First-principles data

With RPBE, we obtain for Si at the Σ5 (001) twist grain boundary in fcc Rh (one solute atom per 0.72 nm²) (remark: the same calculation in r2SCAN missed its lab check) a ΔE$_{seg}$ for the most stable segregation site, bulk Rh substitutional reference (negative = attractive) of -0.54 eV.